DFT results

monoclinic HfO2 (P21/c), C on O's site next to Ta on Hf's site, charge -1, on the O site with 4 Hf at 2.14 to 2.25 Å | r²SCAN (remark: such values missed their lab check, which had only other elements; the frozen core may make Hf's shifts 10 to 20% too large) | initial-state Hf 4f core-level shift ΔE<sub>B</sub> with respect to the perfect crystal for the atom at 2.6 Å from the defect centre -0.67 eV | initial-state Hf 4f core-level shift ΔE<sub>B</sub> with respect to the perfect crystal for the atom at 2.7 Å from the defect centre -0.64 eV | initial-state Hf 4f core-level shift ΔE<sub>B</sub> with respect to the perfect crystal for the atom at 3.0 Å from the defect centre -0.54 eV